Simulation summary

At the HISS level, an O atom in an interstitial position near the boundary between monoclinic ZrO<sub>2</sub>(001) and amorphous SiO<sub>2</sub> (3.6 Å into the monoclinic ZrO2 from interface 1, bonded to 1 O + 3 Zr at charge +2, bonded to 3 Zr at charge -2) (remark: one site in one model; shallow levels aren't counted; includes a wider rearrangement of the stack; the defect moves or rebonds away from this site; its depth differs with its charge) shows a favoured charge state with the Fermi level at the valence band edge of monoclinic ZrO<sub>2</sub> of 2 e and a stable charge state at E<sub>F</sub> = E<sub>CBM</sub> of monoclinic ZrO<sub>2</sub> of -2 e.